Simulation summary

| compound | case | functional | remark | apparent activation energy relative to the separated neutral site and gas-phase H₂O [eV] |
|---|---|---|---|---|
| O vacancy near the interface of SiO₂ on the polar faces of 4H-SiC | 3.1 Å into the amorphous SiO2 from interface 1, the Si face, (0001), of 4H-SiC against SiO2, total charge 0, reaction: Si-Si + H2O → Si-OH + H-Si | r2SCAN+rVV10 | one path at one site in one model; a route with other bond changes is lower; more than one step, with one saddle converged; not checked against measurements | 2.62 |
| regular Hf-O bond near the interface of orthorhombic Hf0.5Zr0.5O2(100) on amorphous SiO2 | 0.2 Å into the orthorhombic Hf0.5Zr0.5O2 from interface 1, total charge 0, reaction: among the atoms of Hf-O + H2O, a step that breaks Hf-O, O-Si and O-H and forms O-H | r²SCAN | one path at one site in one model; a more direct path may be much lower; not checked against measurements | -0.07 |